crystal & space group & system & functional & calculated E$_{g}$ [eV] & experimental value \\
\hline
SnSiO4 & P21/c & (010) surface, 9.1 Å film & DFT-HSE06 & 3.76 & - \\
CuGaSSe & Cc & (010) surface, 3.8 Å film & DFT-PBE & 2.02 & bulk CuGaSSe (I-42d): optical gap 1.92 eV (absorption) \\
LiCoAs & P4/nmm & (001) surface, 12.1 Å film & DFT-PBE & 0.00 & - \\
BN & F$\bar{4}$3m, cubic & - & PW91 & 4.51 & band gap 6.1 eV (cubic, single crystal, indirect, absorption onset, reflectance and transmittance) \\